DFT results

crystal  space group  case  functional  remark  result
Ta5Ti3C8  C222  substitutional Mg impurity at the Ti site (site 2 of 2), on 1 of 6 sublattice sites  r²SCAN+D3(BJ)-ATM+SOC  doubtful: it includes the strain energy of another functional's geometry  substitution energy 2.77 eV
V2CrCo  P4/mmm  -  DFT-PBEsol  -  lattice constant a 2.874 Å; lattice constant c 5.664 Å
Sc2In3  P4/m  -  DFT-PBEsol  -  density of states within about 0.4 eV of the Fermi level 0.702 states/eV per atom
BaPt4In  F-43m  neutral In-on-Pt antisite, relative to the pure elements, supercell of 24 atoms  DFT-r2SCAN  -  formation energy 0.16 eV
NbMo  Fd-3m  (110) surface, 9.0 Å film  DFT-r2SCAN  -  surface energy 2.64 J/m2
Pd5Se  C2/m  (100) facet, 15.4-Å-thick slab  r²SCAN+SOC  -  density of states within about 0.2 eV of the Fermi level 0.887 states/eV per atom
TaIr  Pmma  substitutional Ge impurity at the Ir site (site 1 of 2), on 1 of 12 sublattice sites  DFT-r2SCAN  -  substitution energy 1.26 eV
BaMg2P2  I4/mmm  Se substituting for P, 1 in 18  PET-OMat-S (machine-learned potential)  -  substitution energy -0.90 eV
La3Cu  Imm2  (100) facet, 7.2-Å-thick slab  HISS  -  density of states within about 0.2 eV of the Fermi level 0.753 states/eV per atom
TaNb2Si2  P4/mbm  (101) surface, 12.3 Å film  DFT-HSE06  doubtful: it includes the strain energy of another functional's geometry  surface energy 2.71 J/m2
BaYZn2Ge2  -  (11-20)-oriented film, ~8 Å thick, indexed on the ordered crystal's axes  DFT-PBEsol  -  lattice constant a 7.334 Å; lattice constant b 8.831 Å; mean distance to the nearest neighbour 2.678 Å; height between the outermost atoms 6.687 Å
Ba2Mg6In  C2/m  (100) facet, 15.9-Å-thick slab  DFT-HSE06  -  calculated band gap 0.00 eV
Sr2Pd3GaGe4  C222  substitutional K impurity at the Sr site, on 1 of 6 sublattice sites  PET-OMAD-S (machine-learned potential)  -  substitution energy 1.85 eV
B3N2P  I-4m2  -  r²SCAN+D3(BJ)-ATM  -  calculated band gap 1.60 eV
RbKSe5  Cm  (010) surface, 16.8 Å film  DFT-r2SCAN  -  electron affinity 3.49 eV
Bi2Sb2S3Te3  -  substitutional Cd impurity at the Bi site in a sheet, on 1 of 4 sublattice sites  DFT-HSE06  doubtful  work function 5.52 eV
WMo2VSe8  Pmm2  -  r²SCAN+rVV10  -  density of states within about 0.4 eV of the Fermi level 0.345 states/eV per atom
Hf4InTe8  R-3m  neutral Hf vacancy (site 2 of 2), 26-atom cell, from the pure elements  DFT-HSE06  doubtful: it includes the strain energy of another functional's geometry  formation energy 4.42 eV
OII-HfO2  -  substitutional Cu impurity at the Hf site, Cu doping level: 25%  SCAN  -  net spin moment of the cell 1.004 μB; largest spin moment on one atom 0.564 μB
In4AlAs5  I-4  -  DFT-HSE06  -  calculated band gap 0.85 eV
CoNiGe  Pmc21  neutral Ni vacancy (next to 4 Co, 5 Ge and 4 Ni), 24-atom cell  DFT-PBEsol  -  mean outward shift of the defect site's first shell of neighbours -0.032 Å; largest shift of a host atom 0.229 Å
Nb5Pd4As4  I4/m  (110) surface, 7.4 Å film  DFT-HSE06  -  calculated band gap 0.00 eV
V6SiC3  P21/m  neutral missing vanadium atom (site 3 of 6), 40 atoms per supercell  DFT-HSE06  -  density of states within about 0.4 eV of the Fermi level 0.420 states/eV per atom
Ge3Si11C2  P1  B substituting for C (next to 4 Si), 1 in 4  r²SCAN+SOC  doubtful: it includes the strain energy of another functional's geometry  substitution energy -0.90 eV
Hf4RhAu  P4/mmm  substitutional Y impurity at the Hf site (13-fold site), on 1 of 16 sublattice sites  r²SCAN+SOC  -  density of states within about 0.4 eV of the Fermi level 0.648 states/eV per atom
YZn2Ga2  I4/mmm  -  DFT-HSE06  doubtful: it includes the strain energy of another functional's geometry  formation energy -0.45 eV/atom
PtPdTe3Se  -  two-dimensional structure  BEEF-vdW  -  density of states within about 0.4 eV of the Fermi level 0.501 states/eV per atom
AgTeO3  P21/m  substitutional As impurity at the Te site (6-fold site), on 1 of 8 sublattice sites  DFT-HSE06  -  calculated widest gap near the Fermi level 2.212 eV; calculated gap between filled and empty levels 0.000 eV; net spin moment of the cell 1 μB; largest spin moment on one atom 0.206 μB
ordered As2Te1.5S1.5  Cm  -  r²SCAN+D3(BJ)  -  mean distance from Te to its 3 nearest neighbours 2.770 Å; mean distance from S to its 3 nearest neighbours 2.574 Å
Na2TaNbSe3Te  Cm  -  DFT-r2SCAN  doubtful  electron effective mass 0.52 m_e
ordered Cs0.6Rb0.4I  -  (100)-oriented film, approx. thickness: 8 Å, orientation: {211} (parent cubic basis), substitution: Na for outermost Cs  DFT-HSE06  -  calculated band gap 4.65 eV
CoV  -  (110)-oriented film, thickness ≈ 10 Å, Ru substituted for the outermost Co  DFT-HSE06  -  density of states within about 0.2 eV of the Fermi level 0.455 states/eV per atom; spin polarisation near the Fermi level 19.43 %; largest spin moment on one atom 1.821 μB